We ran DFT (LDA) on 3R-MoS2 [R3m, No. 160] (at 1 GPa) and found that its calculated bandgap is 0.62 eV.

We ran optB88-vdW on orthorhombic Bi2SiO5 [Cmc21, No. 36] and found that its calculated bandgap is 2.71 eV.